Calculated properties

1. amorphous InGaZnO4 of low density (4.75 g/cm³), In atom (bonded to 5 O and 1 H; to 6 O without the defect; 2.13 Å from the defect) at an O vacancy holding two H (charge 0; as two H on metals; the missing O was bonded to 2 In, 1 Ga and 1 Zn; nearest metals In at 2.0 Å, Ga at 2.3 Å, In at 2.5 Å, Zn at 2.5 Å and Zn at 3.4 Å): LAK on r2SCAN geometries (remark: such values missed their lab check, which had only other elements; a learned potential made the glass) ¹¹⁵In C_Q 213 MHz